Calculated properties

formula	space group	functional	density of states within about 0.4 eV of the Fermi level [states/eV per atom]
Ti-Nb-Mn compound Ti₃NbMn₄	Pmmm	HISS+SOC	0.824